Simulation summary

DFT (r2SCAN) gives Cu1 Ge1 La1 in P6<sub>3</sub>/mmc, no. 194 an unscreened intraband plasma energy of 1.90 eV, a smallest principal value of unscreened ħω_p of 1.01 eV, a lowest plasmon excitation energy of 13.59 eV, a solar absorptance α<sub>s</sub> (opaque) of 51 %, a T<sub>lum</sub> (film thickness 10 nm) of 35 % and a bandwidth of hyperbolic dispersion of 0.00 eV. DFT (r2SCAN) gives LaPd2Ga5 in Immm an unscreened intraband plasma energy of 5.11 eV, a smallest principal value of unscreened ħω_p of 4.36 eV, a lowest plasmon excitation energy of 13.53 eV, a localized surface plasmon resonance quality factor −ε<sub>1</sub>/ε<sub>2</sub> at 633 nm of 0.13, a solar absorptance α<sub>s</sub> (opaque) of 37 % and a T<sub>lum</sub> (film thickness 10 nm) of 19 %. DFT (r2SCAN) predicts that Hf6 Ir5 Ni1 in Immm, no. 71 has an unscreened intraband plasma energy of 4.49 eV, a smallest principal value of unscreened ħω_p of 3.46 eV, a lowest plasmon excitation energy of 16.16 eV, a localized surface plasmon resonance quality factor −ε<sub>1</sub>/ε<sub>2</sub> at 633 nm of 0.06, a solar absorptance α<sub>s</sub> (opaque) of 41 % and a T<sub>lum</sub> (film thickness 10 nm) of 36 %. DFT (r2SCAN) predicts that In1 Ni6 Zr1 in P4/mmm, no. 123 has an unscreened intraband plasma energy of 3.00 eV, a smallest principal value of unscreened ħω_p of 2.77 eV, a lowest plasmon excitation energy of 14.53 eV, a localized surface plasmon resonance quality factor −ε<sub>1</sub>/ε<sub>2</sub> at 633 nm of 0.52, a solar absorptance α<sub>s</sub> (opaque) of 37 % and a T<sub>lum</sub> (film thickness 10 nm) of 20 %. DFT (r2SCAN) gives Cu4 Si3 Y1 in P4/mmm, no. 123 an unscreened intraband plasma energy of 6.03 eV, a smallest principal value of unscreened ħω_p of 5.25 eV, a lowest plasmon excitation energy of 16.31 eV, a localized surface plasmon resonance quality factor −ε<sub>1</sub>/ε<sub>2</sub> at 633 nm of 0.24, a solar absorptance α<sub>s</sub> (opaque) of 41 % and a T<sub>lum</sub> (film thickness 10 nm) of 42 %. DFT (r2SCAN) gives Ag4 Al1 Ca1 Zn2 in R-3m, no. 166 an unscreened intraband plasma energy of 6.89 eV, a smallest principal value of unscreened ħω_p of 6.01 eV, a lowest plasmon excitation energy of 8.36 eV, a localized surface plasmon resonance quality factor −ε<sub>1</sub>/ε<sub>2</sub> at 633 nm of 0.91, a solar absorptance α<sub>s</sub> (opaque) of 22 % and a T<sub>lum</sub> (film thickness 10 nm) of 29 %. DFT (r2SCAN) predicts that WAlSi in I4mm has an unscreened intraband plasma energy of 3.84 eV, a smallest principal value of unscreened ħω_p of 3.04 eV, a lowest plasmon excitation energy of 20.87 eV, an interband absorption onset energy of 0.56 eV, a solar absorptance α<sub>s</sub> (opaque) of 55 % and a T<sub>lum</sub> (film thickness 10 nm) of 44 %. DFT (r2SCAN) predicts that Pd5 Pt3 in R-3m, no. 166 has an unscreened intraband plasma energy of 6.66 eV, a smallest principal value of unscreened ħω_p of 6.44 eV, a localized surface plasmon resonance quality factor −ε<sub>1</sub>/ε<sub>2</sub> at 633 nm of 1.1, a solar absorptance α<sub>s</sub> (opaque) of 21 %, a T<sub>lum</sub> (film thickness 10 nm) of 20 % and a bandwidth of hyperbolic dispersion of 0.00 eV. DFT (r2SCAN) gives Mn1 Ni2 Rh1 in I-4m2, no. 119 an unscreened intraband plasma energy of 3.57 eV, a smallest principal value of unscreened ħω_p of 3.35 eV, a localized surface plasmon resonance quality factor −ε<sub>1</sub>/ε<sub>2</sub> at 633 nm of 0.24, a solar absorptance α<sub>s</sub> (opaque) of 31 %, a T<sub>lum</sub> (film thickness 10 nm) of 14 % and a bandwidth of hyperbolic dispersion of 0.00 eV. DFT (r2SCAN) gives Al3 Mg2 Pd1 in R-3m, no. 166 an unscreened intraband plasma energy of 6.06 eV, a smallest principal value of unscreened ħω_p of 4.98 eV, a lowest plasmon excitation energy of 15.06 eV, a localized surface plasmon resonance quality factor −ε<sub>1</sub>/ε<sub>2</sub> at 633 nm of 0.54, a solar absorptance α<sub>s</sub> (opaque) of 28 % and a T<sub>lum</sub> (film thickness 10 nm) of 18 %. DFT (r2SCAN) predicts that Au4 Zn3 Zr2 in C2/m, no. 12 has an unscreened intraband plasma energy of 3.92 eV, a smallest principal value of unscreened ħω_p of 3.30 eV, a lowest plasmon excitation energy of 12.59 eV, a localized surface plasmon resonance quality factor −ε<sub>1</sub>/ε<sub>2</sub> at 633 nm of 0.02, a solar absorptance α<sub>s</sub> (opaque) of 43 % and a T<sub>lum</sub> (film thickness 10 nm) of 23 %. DFT (r2SCAN) predicts that Mg3Pd2Ag3 in P-62m has an unscreened intraband plasma energy of 6.90 eV, a smallest principal value of unscreened ħω_p of 6.09 eV, a lowest plasmon excitation energy of 7.69 eV, a localized surface plasmon resonance quality factor −ε<sub>1</sub>/ε<sub>2</sub> at 633 nm of 2.7, a solar absorptance α<sub>s</sub> (opaque) of 19 % and a T<sub>lum</sub> (film thickness 10 nm) of 48 %.